First-principles data

tetragonal LiBiS2 [P4/mmm, No. 123], ε_biax = +1.5% in the (001) plane | DFT-PBE | strain perpendicular to the (001) plane -0.358 %
TaSbO5 [Pm], at 12 GPa | HSE06@PBE | computed energy gap 4.60 eV
rhombohedral KHgBr3 [R3c, No. 161] | PET-OMat-S (machine-learned potential) | lowest zone-center optical phonon frequency (negative if imaginary) -55.23 cm^-1
elpasolite Cs2LiLaCl6 [Fm-3m, No. 225] | DFT-PBE | formation energy -2.18 eV atom⁻¹
ZnC2Se2 [Pc], at 6 GPa | DFT (LDA) | mean atomic volume 13.7 Å³/atom
rhombohedral Ga3AlO6 [R3, No. 146], under biaxial strain of +1.6% in the (0001) plane, other dimensions fixed | GFN1-xTB (tight binding) | total energy per atom referenced to zero strain 5.648 meV/atom | half-trace of the in-plane stress tensor (compression negative) 5.308 GPa
tetragonal K2TaNbO6 [P4mm, No. 99], ε_biax = -2% in the (001) plane | vdW-DF-C09 | mean atomic volume 12.5 Å³/atom
La2GeBr2, sheet | DFT-r2SCAN | a-axis length 4.425 angstrom | mean nearest-neighbour distance 3.086 angstrom | vertical height h between the lowest and highest atoms 6.953 angstrom | distance from bromine to the closest atom in its first coordination shell 3.109 angstrom | first-shell Br bond distance (max.) 3.109 angstrom